Simulation summary

Formula; Symmetry; System; Theory; Remark; Result
rhombohedral MgZrN2; R-3m; Zr interstitial (Zr_{i}), growth conditions most conducive to defect formation; r2SCAN with HSE06 band edges; further charges may be stable; formation energy with Fermi level at valence band top (charge +3) -0.85 eV
triclinic C10H6N2O4; P-1; F substitutional on O (F_{O}), Wyckoff position 2i (0.29, 0.43, 0.92), chemical potentials set by the decomposition products; r2SCAN+rVV10 with HSE06 band edges; further charges may be stable; "formation energy with Fermi level at valence band top (charge 0) 1.01 eV; formation energy with Fermi level at valence band top (charge -1) 3.59 eV"